Simulation summary

## Be2Cu2GeO5 [Ibam, No. 72]
r2SCAN meta-GGA results
mean atomic volume: 10.8 Å^3/atom

## Ga2B [C2/m, No. 12]
r2SCAN meta-GGA results
mean atomic volume: 15.9 Å^3/atom

## IrSnTeSe6 [C2/m, No. 12]
r2SCAN+rVV10 results
mean atomic volume: 24.8 Å^3/atom

## Bi4Cd2Mg3Ba [P-3m1, No. 164]
r2SCAN+rVV10 results
mean atomic volume: 30.6 Å^3/atom

## Fe3GaO6 [Ima2]
r2SCAN+U results
mean atomic volume: 10.9 Å^3/atom

## GeNb2O7 [Cm, No. 8]
r2SCAN+rVV10 results
mean atomic volume: 12.9 Å^3/atom

## La2Ge2VN5 [P212121]
r2SCAN meta-GGA results
mean atomic volume: 15.4 Å^3/atom

## MgMo3O6 [C2]
r2SCAN+U results
mean atomic volume: 11.4 Å^3/atom

## VTiMg2N4 [R-3m, No. 166]
r2SCAN meta-GGA results
mean atomic volume: 9.5 Å^3/atom

## GaCuSi2 [P-3m1, No. 164]
r2SCAN meta-GGA results
mean atomic volume: 17.4 Å^3/atom

## TiSn2O4 [C2/m]
r2SCAN+rVV10 results
mean atomic volume: 15.3 Å^3/atom

## NbRuGaO6 [P21, No. 4]
r2SCAN meta-GGA results
mean atomic volume: 10.8 Å^3/atom